DFT results

* one rhenium atom on an unsupported 1H-WSe2 monolayer with two neighbouring selenium vacancies on the upper side, at the saddle point for penetration through the sheet: r²SCAN+rVV10 sheet distortion energy (E_dist) 3.62 eV
* lone cobalt atom on a free-standing one-layer 1H-MoSe2 membrane with a small pore of two neighbouring missing Se columns, at the saddle point for penetration through the sheet: r²SCAN+rVV10 (remark: the path didn't fully converge) sheet distortion energy (E_dist) 0.82 eV
* single Ca atom on freestanding InSe monolayer with one Se vacancy in the top Se layer, at the saddle point for penetration through the sheet: r²SCAN+rVV10 sheet distortion energy (E_dist) 2.93 eV